Computed values

compound; symmetry; case; functional; result; experiment
hexagonal La2O3; P-3m1; (0001) surface, 18.5 Å film; PBE+D3(BJ); electron affinity (EA) 1.59 eV; La2O3 (P-3m1): electron affinity = 1.9 eV
GaIn2As2Sb; Imm2, orthorhombic; (100) facet, 8.6 Å slab; vdW-DF2; theoretical energy band gap 0.84 eV; -